LAK on r2SCAN geometries run on amorphous indium gallium oxide with an atomic In:Ga ratio of 3:1, O atom (bonded to 2 In and 1 Ga; 3.83 Å from the defect) at an O vacancy holding one H (charge +1; as H on metal; the missing O was bonded to 3 In and 1 Ga; nearest metals Ga at 1.8 Å, In at 2.3 Å, In at 2.4 Å, In at 2.8 Å and In at 3.7 Å) (remark: such values missed their lab check; a learned potential made the glass) finished: C_Q(¹⁷O) = 4.88 MHz
r2SCAN+rVV10 run on pseudomorphic Pb film on Zr(0001), 2-ML overlayer (remark: the slab's magnetism may be an artefact) finished: WF = 3.56 eV, d_min(first layer–Zr_sub) = 3.17 angstrom, size of the outermost atomic layer's Hirshfeld spin moment, per atom = 0.00 Bohr magnetons
HSE06-D3//r2SCAN+rVV10 run on SiMe3F adsorbed on bare Si(100), with buckled dimers (p(2×2)), coverage 0.85 per nm², reacted: split into SiC3H9 (on Si) and F (on Si), 1 Si-F bond opened (remark: the same calculation in r2SCAN+rVV10 missed its lab check; other products may be lower) finished: reaction energy for chemisorption from the gas, with reaction at the surface (negative = exothermic) = -2.22 eV
HSE06 ΔSCF on r2SCAN geometries run on amorphous gallium zinc oxide with an atomic Ga:Zn ratio of 1:2, Ga atom (with a share of the trapped electrons; neighbours O at 1.90, 1.92 and 1.94 Å; nearest metal Ga at 2.55 Å; 2.93 Å from the defect) at interstitial H (charge -1; as a hydroxyl; nearest metals Zn at 2.5 Å, Zn at 2.7 Å, Zn at 2.8 Å, Ga at 2.9 Å and Ga at 3.0 Å) (remark: not checked against measurements; a learned potential made the glass; it may ionize in a larger cell; metals trap two of the electrons, and in HSE06 such forms are almost never as stable as charge +1; without the cell's charged background, about 0.2 eV higher per unit of positive charge) finished: XPS chemical shift ΔE_b of the Ga 2p level relative to its mean in the defect-free film = -1.41 eV
HSE06 on r2SCAN+rVV10 geometries run on antipolar orthorhombic (Pbca) HfO2 with Sr on 3.12% of the cation sites and compensating vacancies on 1.56% of the O sites, clamped to the polar phase's (111) plane at 0% biaxial strain, in its own lowest orientation, one quasi-random Hf31SrO63 cell (remark: not checked against measurements) finished: top of the occupied states relative to that of the polar orthorhombic Pca2_1 film, anion-aligned = -0.08 eV, CBM relative to the polar Pca21 film's CBM, anion-aligned = 0.55 eV
r2SCAN run on hexagonal molybdenum phosphide in P-6m2, no. 187, unsupported (10-10) film with a thickness of 1.68 nm, made, P-terminated upper face, dissimilar lower face, 12 atomic layers (remark: not checked against measurements) finished: per-atom excess energy E_exc vs. bulk (0 K) = 0.244 eV/atom, effective surface energy γ_eff at 0 K (excess energy per nominal area) = 2.28 J/m2
RPBE on rescaled r2SCAN geometries run on cubic copper in Fm-3m, no. 225, isolated [100] wire in vacuum, 1.68 nm in diameter,, periodic cell of 69 atoms, current parallel to the wire, at 300 K (remark: not checked against measurements; the k-mesh may miscount a channel) finished: ballistic conductance for a Fermi level shift of -0.2 eV = 25.1 G₀, ballistic conductance for a Fermi level shift of -0.1 eV = 25.9 G₀, ballistic conductance for a Fermi level shift of +0.1 eV = 27.8 G₀, ballistic conductance for a Fermi level shift of +0.2 eV = 27.4 G₀
PBE0-D3(BJ)//ωB97X-D3(BJ) run on gas-phase dissociation SnMe3(OSiH3) → SnMe2(OSiH3) + CH3 (remark: not checked against measurements) finished: bond dissociation energy at 0 K = 2.86 eV
r2SCAN+rVV10 run on PH3/hydroxylated m-HfO2(001), bridging OH density 7.6 nm⁻², molecular adsorption, coverage 0.95 nm⁻² finished: shortest interfacial P-Hf bond, adsorbate P to substrate Hf = 2.96 angstrom, maximum adsorption-induced P–H bond length change = -0.009 angstrom
B2GP-PLYP-D3(BJ)//ωB97X-D3(BJ) run on gaseous MoCl2(CO), name: carbonyldichloromolybdenum (remark: a ground state's spin is unsure) finished: ΔE(quintet → triplet) excluding zero-point energy = -0.05 eV
PBE0-D3(BJ) run on gas-phase reaction Ir(iPr-amd)(CO)2 + NH3 → Ir(NH2)(CO)2 + HiPr-amd, iPr-amd: N,N'-diisopropylacetamidinato finished: absolute value of the TS imaginary frequency = 1087 cm-1, breaking N-H bond length in the transition state = 1.261 angstrom, breaking Ir-N bond length in the transition state = 3.160 angstrom, R_TS(N-H) for bond formation = 1.299 angstrom, R_TS(Ir-N) for bond formation = 2.087 angstrom
DD-PBE0 run on N on O's site in amorphous In-Ga-Zn oxide (In:Ga:Zn = 1:1:4), at an O site originally bonded to Zn at 1.91 Å, Zn at 1.95 Å, Zn at 1.96 Å, In at 2.18 Å (remark: a learned potential made the glass; not checked against measurements, and a related check on crystals missed; a single hole may be bound too weakly; one site in one model) finished: trap depth E_c − E_t (+/0) = 1.52 eV, trap depth E_c − E_t (0/-) = 0.93 eV, trap level E_t − E_v (+/0) = 1.77 eV, trap level E_t − E_v (0/-) = 2.36 eV